InGaZnO4 (R3m) with Re on 11.1% of the Zn sites (1.4×10²¹ cm⁻³), crystal with Ga and Zn in separate layers, periodic array of neutral dopants, at the undoped r2SCAN lattice, site symmetry 1, no spin-orbit coupling | HSE06 on r2SCAN geometries (remark: not checked against measurements; another form is close in energy, and other methods may prefer it) | calculated average energy of the lowest majority-spin dopant band in the gap above the VB edge 1.23 eV | calculated bottom of the lowest majority-spin impurity band in the gap, above the valence band edge 1.23 eV | calculated maximum energy of the lowest majority-spin defect band in the gap above the valence band edge 1.25 eV | occupancy of the lowest majority-spin impurity band in the band gap 100 % | Re site-projected fraction of the lowest majority-channel impurity band in the gap 69 % | Re-neighbor fraction of the lowest majority-spin IB in the gap 17 %